Task: estimate the DFT-PBEsol result for ordered KHf0.5Zr0.5O3 (space group Cm, #8).
Answer: ε∞ (isotropic average) 3.879 and isotropically averaged refractive index n(λ → ∞) 1.969

Q: What does DFT-PBEsol give for the (001) surface of Fe2Co3Pt4 (space group C2/m) (15.0 Å film)?
A: The mean density of states in a window of roughly ±0.2 eV centred on EF is 1.007 states/eV per atom, the spin polarization around the Fermi energy is -56.58 % and the maximum local spin moment is 2.924 μ_B.

Task: estimate the DFT (LDA) result for a Ca atom occupying a Mg lattice site (13-fold site) in GaMg2 (space group P-62m, #189) (1 in 18) (remark: doubtful: it includes the strain energy of another functional's geometry).
Answer: substitutional energy -0.87 eV

Q: What does r2SCAN+rVV10 give for a Fe atom occupying a Co lattice site in CoScSn4 (space group Fmmm, #69) (1 in 4) (remark: doubtful)?
A: The spin polarization around the Fermi energy is 0.34 %, the total magnetic moment per cell is 0.901 μ_B and the maximum local spin moment is 2.268 μ_B.